Simulation summary

Task: estimate the DFT-r2SCAN result for MnRuTc3V3 (R-3m).
Answer: bulk elastic modulus 254 GPa

Q: What does r2SCAN+U give for Li2Zn6FeGaO8(CO3)2 (Pc)?
A: The bulk elastic modulus is 110 GPa.